Crystal & Symmetry & Method & Remark & Magnetic moment [μB per atom] \\
\hline
Ag5Al3 & C2/m & r2SCAN & - & 0.0 \\
rhombohedral Pd₃CuGa₄ & #146 & r2SCAN & - & 0.0 \\
orthorhombic YHf₃Ir₂ & #42 & r2SCAN & - & 0.0 \\
hexagonal Zn₂W₃O₈ & #186 & r2SCAN+U & - & 0.0 \\
monoclinic Y₂Mo₂C₃ & #12 & r2SCAN & - & 0.0 \\
monoclinic CuMnGaSe₃ & #8 & r2SCAN & - & 0.0 \\
monoclinic MnFe₄Ge₃ & #6 & r2SCAN & - & 0.0 \\
orthorhombic Ta₆GaC₄ & #63 & r2SCAN & - & 0.0 \\
monoclinic Zr₂NiAs & #11 & r2SCAN & - & 0.0 \\
triclinic CaZrGeO₅ & #2 & HSE06 & - & 0.0 \\
tetragonal NdThSb₂ & #141 & r2SCAN+rVV10 & 4f moments left out & 0.0 \\
orthorhombic Ba₂EuCu₃O₇ & #47 & r2SCAN & - & 0.0 \\